Relaxed structures from a DFT study of these cases:
- the sublimation Cu3(C5HF6N2)3(s) → Cu3(C5HF6N2)3(g) (C5HF6N2 has SMILES FC(F)(F)c1cc(C(F)(F)F)[n-]n1); molecular crystal
- the sublimation 1/3 Cu3(C5HF6N2)3(s) → CuC5F6HN2(g) (C5HF6N2 has SMILES FC(F)(F)c1cc(C(F)(F)F)[n-]n1); molecular crystal
- gaseous Cu3(C5HF6N2)3 in the saturated vapor over solid Cu3(C5HF6N2)3 (C5HF6N2 has SMILES FC(F)(F)c1cc(C(F)(F)F)[n-]n1); molecular crystal
- gaseous CuC5F6HN2 in the saturated vapor over solid Cu3(C5HF6N2)3 (C5HF6N2 has SMILES FC(F)(F)c1cc(C(F)(F)F)[n-]n1); molecular crystal
- gaseous Cu3(C5HF6N2)3 (C5HF6N2 has SMILES FC(F)(F)c1cc(C(F)(F)F)[n-]n1)
- gaseous CuC5F6HN2, the monomer of Cu3(C5HF6N2)3 (C5HF6N2 has SMILES FC(F)(F)c1cc(C(F)(F)F)[n-]n1)

They can include metastable forms, forms that only their symmetry keeps from distorting, and reference structures, such as a clean host or a free molecule. Many lattices were held, and may come from another functional.

A free molecule (5 C, 1 Cu, 6 F, 1 H and 2 N atoms), relaxed in rev-vdW-DF2:
15
pbc="F F F"
H 0.632 1.472 -1.035
F -0.845 3.097 0.597
F -2.524 1.953 1.442
F -0.679 2.198 2.597
F 0.676 -2.591 -1.952
F 2.49 -1.837 -0.983
F 1.575 -0.688 -2.617
Cu -0.416 -3.119 0.738
N -0.887 -0.449 1.219
C 0.24 0.673 -0.417
C -0.603 0.76 0.704
C 0.449 -0.692 -0.552
N -0.235 -1.333 0.445
C -1.164 1.988 1.335
C 1.291 -1.433 -1.519
